Computed values

Formula & Space group & Case & Functional & Remark & Result \\
\hline
ordered NbS1.5Se0.5 & P3m1 & neutral Nb vacancy (V(Nb)) (next to 3 S and 3 Se), 24 atoms per supercell & GGA-PBE & doubtful & density of states within about 0.4 eV of the Fermi level 0.540 states/eV per atom \\
ordered CdSe0.5Te0.5 & R3m & (11-20) facet, film thickness 4.5 Å & LDA & - & surface energy 0.31 J/m2 \\
In5AlN4As2 & Cm & - & GGA-PBE & - & mean distance from As to its 4 nearest neighbours 2.579 Å \\
InGa3N4 & P-43m & - & GGA-PBEsol & - & density 6.401 g/cm³; mean distance to the nearest neighbour 1.984 Å; lattice constant a 4.620 Å; mean distance from In to its 4 nearest neighbours 2.116 Å; mean distance from Ga to its 4 nearest neighbours 1.965 Å \\